We ran GGA-PBEsol on HfTi3Pd2 [P4mm] and found that its lowest q = 0 optical phonon frequency ν_opt (minus sign if imaginary) is 89.89 cm⁻¹, its phonon-induced electrical resistivity parallel to the basal plane at 300 K is 18.02 μΩ·cm, its phonon-induced electrical resistivity in the c direction at 300 K is 28.81 μΩ·cm, its electron-phonon coupling constant λ is 0.356 and its electron MFP at 300 K is 7.115 nm.

We ran GGA-PBEsol on Ca3Zn [P-6m2] and found that its lowest q = 0 optical phonon frequency ν_opt (minus sign if imaginary) is 55.87 cm⁻¹.

When Sr2TeI2 [P-3m1] (+2% biaxial strain in the (0001) plane) is calculated with vdW-DF-cx, the lowest q = 0 optical phonon frequency ν_opt (minus sign if imaginary) is 47.15 cm⁻¹.

We ran r²SCAN on Ca3Se2Te [P-3m1] and found that its lowest q = 0 optical phonon frequency ν_opt (minus sign if imaginary) is 82.65 cm⁻¹, its isotropic average of the lattice thermal conductivity tensor at 300 K is 6.640 W/m-K, its in-plane (⊥ c) lattice thermal conductivity at 300 K is 6.667 W/m-K, its c-axis phonon thermal conductivity κph at T = 300 K is 6.587 W/m-K and its direction-averaged lattice contribution to the thermal conductivity at 300 K with every element isotopically pure is 6.973 W/m-K.

We ran GGA-PBEsol on AgGeSb [P6_3mc] and found that its lowest q = 0 optical phonon frequency ν_opt (minus sign if imaginary) is 43.09 cm⁻¹.

When Zn2Cd3SeS4 [Cm] is calculated with PET-MAD-S 1.6 (machine-learned potential), the lowest q = 0 optical phonon frequency ν_opt (minus sign if imaginary) is 44.72 cm⁻¹.

When GaBF4 [I-42m] is calculated with GGA-PBEsol, the lowest q = 0 optical phonon frequency ν_opt (minus sign if imaginary) is 30.25 cm⁻¹.

When ZrWS4 [P-6m2] is calculated with HSE06+D3(BJ), the lowest q = 0 optical phonon frequency ν_opt (minus sign if imaginary) is 36.74 cm⁻¹.

We ran r²SCAN on LiCl2 [P-1] (remark: doubtful) and found that its lowest q = 0 optical phonon frequency ν_opt (minus sign if imaginary) is 38.66 cm⁻¹, its relative permittivity εr (electronic contribution, averaged over directions) is 2.691 and its n_avg (long-wavelength limit, mean over directions) is 1.640.

We ran r²SCAN on PtNi2Pb [I-4m2] (using the PtNi2Ga cell parameters) and found that its lowest q = 0 optical phonon frequency ν_opt (minus sign if imaginary) is 182.8 cm⁻¹.

When Nb3Ru4Cu [I4/mmm] is calculated with MACE-MPA-0 (machine-learned potential), the lowest q = 0 optical phonon frequency ν_opt (minus sign if imaginary) is 98.73 cm⁻¹.

We ran r²SCAN on In3N2P [P31m] and found that its lowest q = 0 optical phonon frequency ν_opt (minus sign if imaginary) is 69.11 cm⁻¹.

We ran HSE on TiIrRhCd [I-4m2] (using the TiIrRhIn cell parameters) and found that its lowest q = 0 optical phonon frequency ν_opt (minus sign if imaginary) is 131.7 cm⁻¹.

We ran r2SCAN+D3(BJ)-ATM on TeSeO6 [R-3] (uniaxial strain ε = +2.4% along [0001]) and found that its lowest q = 0 optical phonon frequency ν_opt (minus sign if imaginary) is 227.5 cm⁻¹, its relative permittivity εr (electronic contribution, averaged over directions) is 5.473 and its n_avg (long-wavelength limit, mean over directions) is 2.339.

When MgHg3SSe2Te [Cm] is calculated with r²SCAN, the lowest q = 0 optical phonon frequency ν_opt (minus sign if imaginary) is 20.78 cm⁻¹.

When PdMnO2 [R-3m] (on the lattice of PdCoO2) is calculated with PET-OMat-S (machine-learned potential), the lowest q = 0 optical phonon frequency ν_opt (minus sign if imaginary) is -185.5 cm⁻¹.